[HSE06-D3(BJ)//r2SCAN+rVV10] low-cristobalite SiO2(101) carrying 4.9 single silanol (≡Si–OH) sites per nm², etch step (*O)SiF3 + HCl(g) → *OH + SiClF3(g) (HCl breaking the last Si-O back bond), cell area 1.63 nm² (remark: r2SCAN+rVV10 missed its lab check on barriers): barrier height ΔE‡ above the adsorbed pre-reaction complex = 1.23 eV, E(TS) − E(separated reactants) = 0.82 eV, ΔE‡_rev (adsorbed products → TS) = 0.62 eV